Computed values

- (010) PbSO3 surface (space group P21/m), 8.1 Å slab: HSE06@PBE E_vac − E_CBM 3.13 eV
- CoNi3Si8 (space group P4/mmm), neutral Co vacancy, 48-atom cell: DFT (r2SCAN) density of electronic states g(E) within roughly 0.4 eV on either side of the Fermi level 0.222 states/eV per atom
- GaAl4As5 (space group R3m): PBE+D3(BJ) harmonic mean of the directional hole effective masses 0.186 m_e
- (110) tetragonal AgInS2 surface, 4.2 Å slab: HSE06@PBE calculated electronic band gap 3.09 eV; vs experiment: bulk AgInS2 (chalcopyrite, I-42d): band gap = 1.9 eV (direct, at unspecified low temperature, electroreflectance)
- Hf2SnS6 (space group C2/m), sheet, 1 layer: HSE06@PBE calculated electronic band gap 1.97 eV
- RuCuAl (space group F-43m), (110) surface, 6.0 Å film: PW91 (remark: doubtful: it includes the strain energy of another functional's geometry) surface energy per unit area 1.37 J/m^2
- indium gallium aluminum arsenide In2GaAl2As5 (space group R3m), (11-20) slab, 6.2 Å slab: DFT-PBEsol E_vac − E_CBM 4.83 eV
- scandium indium gallium nitride ScIn2Ga3N6 (space group Cm): DFT-PBE harmonic mean of the directional hole effective masses 0.460 m_e, GH 65.10 GPa, E_VRH 169.9 GPa, ν_VRH 0.305, polycrystalline longitudinal sound velocity 6.336 km/s, vt (polycrystal) 3.357 km/s
- sodium lithium niobium oxide NaLiNb2O6 (space group R3), neutral Na_Li defect, 40-atom supercell, elemental reference states: DFT-PBE (remark: doubtful: it includes the strain energy of another functional's geometry) defect formation enthalpy ΔHf 0.48 eV
- SnSSe (space group P3m1), sheet, 3 layers: PET-OMat-S+D3(BJ) (machine-learned potential) cleavage energy 0.36 J/m^2
- tantalum molybdenum sulfide Ta3MoS6 (space group R3), W_Ta defect (site 1 of 3), with 16.7% tungsten: SCAN density of electronic states g(E) within roughly 0.4 eV on either side of the Fermi level 0.500 states/eV per atom
- MgCr2O4 (space group Fd-3m), neutral Mg-on-Cr antisite, 28-atom cell, from the pure elements: DFT-PBEsol (remark: not the ground state) defect formation enthalpy ΔHf -1.75 eV